Simulation summary

PBEsol predicts that Au substituting for Cu in MgCu2SbS4 in I-42m (1 in 8) (remark: doubtful: the average over energy may be far from the value at the Fermi level itself, and can even change the other way) has an average DOS within approximately ±0.4 eV of the Fermi level of 0.316 states/eV per atom.
PBEsol predicts that rhombohedral NaAlSn2O6 in R3, rhombohedral has a ΔE_f of -2.08 eV/atom.
BEEF-vdW predicts that tetragonal ScNbSi in P4/nmm, tetragonal (remark: doubtful: the average over energy may be far from the value at the Fermi level itself, and can even change the other way) has an average DOS within approximately ±0.4 eV of the Fermi level of 0.797 states/eV per atom.
MACE-MPA-0 (machine-learned potential) gives the trigonal Mo2Cr (0001) surface in P-3m1, trigonal (13.2 Å slab) a surface energy γ of 3.07 J m-2.
SG4 gives LiMgCl2Br in P21/m a mean atomic volume of 22.2 Å^3/atom.
HSE06 gives S_P in tetragonal La2Pd5P2 in P4/mmm, tetragonal (site fraction 1/8) an energy of substitution of 0.54 eV.
MACE-MPA-0 (machine-learned potential) gives trigonal CoAg in P-3m1, trigonal a lowest zone-center optical phonon frequency (negative if imaginary) of 43.78 cm-1.
PBEsol gives Ni_Ga^{×} in tetragonal Fe2IrCo2NiGa2 in P-4m2, tetragonal (periodic cell with 32 atoms) an average outward displacement of the defect's nearest neighbors of -0.034 Å and a max. displacement of host atoms of 0.087 Å.
HSE06 predicts that a (110) film of ThIrBi (about 7 Å thick, with lanthanum in place of the outermost thorium) (remark: doubtful: this k-mesh is coarse for a metal) has an electron work function of 3.30 eV.
PBEsol predicts that ferroelectric orthorhombic HfO2 has a computed max. energy gap near E_F of 4.340 eV and a computed energy separation between the highest filled and lowest empty states of 4.340 eV. Experiment gives HfO2 (phase not stated) a band gap of 6.0 eV (gate dielectric).
PBEsol predicts that triclinic SrAs2Se4 in P1, triclinic has a transverse sound velocity v_t of the polycrystalline aggregate of 1.195 km/s and a Θ_D (elastic) of 131.7 K.
PBEsol gives Vac_Sn^{×} (10-fold site) in orthorhombic AgSn5 in Fmmm, orthorhombic (24-atom cell, Ag-rich growth conditions) a defect formation enthalpy ΔH_f of 0.54 eV.